Simulation summary

Task: estimate the ωB97M-V/C-PCM//B3LYP-D4 result for the aqueous cleavage of the Si-O bond of SiF3-OSi(OH)F2 (a cluster model of SiO2) by OH⁻ (3 further explicit waters, etchant at 1 mol/L, associative path) (remark: this method missed its lab check).
Answer: relative Gibbs energy of the pre-reactive complex (25 °C, separated reactants as zero) -47.5 kJ/mol, Gibbs free energy of the first intermediate (adduct) relative to the separated reactants at 25 °C -62.1 kJ/mol, G(TS2, 3 H transfers) − G(separated reactants) at 25 °C -54.0 kJ/mol, relative free energy at 25 °C of the adduct formed as the second intermediate, with the sum of the isolated reactants set to zero -108.1 kJ/mol, Gibbs free energy of TS3 (Si-O bond formation) relative to the separated reactants at 25 °C -79.6 kJ/mol and Gibbs energy ΔG at 25 °C of the third intermediate (an adduct) referenced to infinitely separated reactants -84.3 kJ/mol